- free-standing (101) slab of polar orthorhombic (Pca21) ZrO2 with 8 cation layers, polar axis [001], H2O-covered surfaces (1 H2O/37 Å² each): r2SCAN+rVV10 (remark: not checked against measurements; it may have no barrier to the lower form; only metastable) effective CN in cation plane 1, counted from the surface toward which the polarization points 5.4, effective CN in cation plane 2, counted from the surface toward which the polarization points 6.7, effective CN in cation plane 3, counted from the surface toward which the polarization points 6.7, effective CN in cation plane 4, counted from the surface toward which the polarization points 6.6, effective CN in cation plane 5, counted from the surface toward which the polarization points 6.4, effective CN in cation plane 6, counted from the surface toward which the polarization points 6.6
- free-standing (111) slab of polar orthorhombic (Pca21) HfO2 with 5 cation layers, polar axis ∥ c, surface O-to-Cl exchange (2 Cl per O) at a coverage of 1 exchanged O per 45 Å² on each face: r2SCAN+rVV10 (remark: not checked against measurements) effective CN in cation plane 1, counted from the surface toward which the polarization points 5.8, effective CN in cation plane 2, counted from the surface toward which the polarization points 6.4, effective CN in cation plane 3, counted from the surface toward which the polarization points 6.5, effective CN in cation plane 4, counted from the surface toward which the polarization points 6.4, effective CN in cation plane 5, counted from the surface toward which the polarization points 5.7